RbKPdBr₄ (Pmmm, no. 47), at 3 GPa by HSE06 → longest distance from K to its first shell of neighbours 3.260 Å, change in volume -16.53 %